Computed values

With rev-vdW-DF2//r2SCAN+rVV10, we obtain for the etch step (*Ge)2(*SiH)SiF + HF(g) → (*Ge)(*SiH)SiF2 + *GeH (HF breaking the Si-Ge back bond; Ge in place of two of the site's Si neighbours) on mono-H-terminated Si(100)-(2×1) (one H bonded to each dimer atom) (surface unit cell of 1.18 nm²) (remark: not checked against measurements) an adsorption energy before reaction (negative if bound) of -0.33 eV and a reaction energy (from the separated reactants to the product) of -0.63 eV.